DFT results

* 1T-PtS2 monolayer, free-standing, with one top-side S point vacancy and one Ca atom, where it lands from above, in a periodic sheet of 47 atoms: HSE06+rVV10 on r²SCAN+rVV10 geometries energy of the highest occupied state referenced to the atom-side vacuum level -5.54 eV, bottom empty electronic level, measured from the vacuum level on the side where the atom sits -4.31 eV